First-principles data

## NbIr (space group No. 51)
LAK results
remark: not checked against measurements; the lattice has imaginary phonons at 295 K in one or more functionals
Fermi surface area summed over both spins: 36.2 Å⁻²
mean Fermi velocity: 5.37 ×10⁵ m/s
density of states at the Fermi level: 0.743 states/(eV atom)